* ZrAu2 (space group I4/mmm), (100) surface, 3.5 Å film: PBEsol E_surf 1.88 J/m²